DFT results

Within RPBE, diffusion of interstitial S in Co in P6₃/mmc (ferromagnetic, transition state governing diffusion parallel to (001) (highest saddle), S bonded to 6 Co, relaxed Co host) is found to have a S Bader charge of -0.67 e, a sulfur atomic volume V from Bader partitioning of 12.2 Å3, a μ(S) of 0.01 Bohr magnetons and a change in total magnetic moment relative to the perfect crystal of -2.8 Bohr magnetons.
A S(O) center in monoclinic HfO₂ (charge +4, on the O site with 3 Hf at 2.04 to 2.14 Å, atom: S with 2 O at 1.63 to 1.68 Å and 4 Hf at 2.51 to 3.25 Å, part of the defect) was studied in r²SCAN (remark: metastable, as the same atoms form a lower defect), where its net Bader charge on S in the ground state equals 1.00 e.
Within r²SCAN, a Sᵢ center in TiC in Fm3̄m (other low-energy position, S in place of a host C pushed off-site, S neighbors Ti ×6 and C ×3, S offset 0.03 Å from the nearest regular C lattice site) is found to have a S Bader charge of -1.23 e and a sulfur atomic volume V from Bader partitioning of 16.1 Å3.
Within r²SCAN, Bi on Ge's site next to S on Ge's site in diamond-cubic Ge in Fd-3m (at the measured lattice, charge +1, atom: S with 3 Ge at 2.40 Å, part of the defect) is found to have a net Bader charge on S in the ground state of -0.81 e.